* B3GaN3P (space group P3m1, no. 156): optPBE-vdW (remark: doubtful) average electron effective mass 0.51 m0